First-principles data

IrPdO4 in Cmmm | vdW-DF | magnetization M: 0.13 μB/atom
Zn3Ag5Al4 in Cm | r2SCAN meta-GGA | isotropic aggregate VS: 2.567 km s⁻¹ | θD from elastic constants: 339.9 K
B4N2PAs in P3m1, shear strain of +2.25% between the [11-20] and [0001] directions | MS-B86bl | DOS near EF (about ±0.2 eV): 0.050 states/eV per atom | elastic strain energy: 2.202 meV atom⁻¹ | shear stress component: 3.317 GPa
Sr2N2H in C2/c | r²SCAN+D4 | DOS near EF (about ±0.2 eV): 0.349 states/eV per atom
Si2GeGa in Cm | r2SCAN meta-GGA | cell volume per atom: 19.4 A^3/atom
Nb5Zn in P-62m, in the unit cell of Zr5Zn | DFT (PBEsol) | DOS near EF (about ±0.2 eV): 1.456 states/eV per atom | free-carrier plasma energy averaged over all directions: 3.446 eV | intraband plasma frequency ωp (E ∥ ab): 3.615 eV | Drude ħω_p (c-axis component): 3.079 eV | mean ρ0 × λ over crystal directions: 10.94 10⁻¹⁶ Ω m² | (ρλ)_ab: 10.29 10⁻¹⁶ Ω m²
TiAl3-type Pd3In in I4/mmm | rev-vdW-DF2 | DOS near EF (about ±0.2 eV): 0.443 states/eV per atom | mean Fermi speed: 5.991 10⁵ m/s
AgCu3 in Cmmm | DFT-LDA | E_f: 0.10 eV per atom
KBC in P6_3/mmc | WC | cell volume per atom: 11.3 A^3/atom
RbPBr6 in C2/m | HSE06 hybrid DFT (remark: without LO-TO splitting) | highest optical phonon frequency at Γ: 377 1/cm
K2AlTlI6 in R3 | DFT-LDA | cell volume per atom: 38.5 A^3/atom
Ta3RuCN3 in Pm | AM05 | DOS near EF (about ±0.2 eV): 0.200 states/eV per atom
Cs2PdS2 in Immm | r2SCAN meta-GGA (remark: doubtful) | electron band mass: 1.45 mₑ
YTaSb in P4/nmm | DFT (PBEsol) | elastic stiffness constant C33: 198.3 GPa | elastic stiffness constant C44: 63.59 GPa | free-carrier plasma energy averaged over all directions: 3.698 eV | intraband plasma frequency ωp (E ∥ ab): 4.031 eV | Drude ħω_p (c-axis component): 2.918 eV | mean ρ0 × λ over crystal directions: 19.05 10⁻¹⁶ Ω m²
body-centered cubic Ba, (001) plane strained biaxially by +3% | DFT (PBEsol) | electrical resistivity at 300 K: 33.2 μΩ cm; vs lab value: unstrained Ba (Im-3m): resistivity = 36 μΩ cm (293 K)
CsNa2YCl6 in R3 | PET-OMAD-S (machine-learned potential) | elastic stiffness constant C44: 7.44 GPa | isotropic Poisson ratio (VRH): 0.309 | longitudinal sound speed in the polycrystalline material: 3.010 km s⁻¹ | isotropic aggregate VS: 1.581 km s⁻¹ | θD from elastic constants: 170.9 K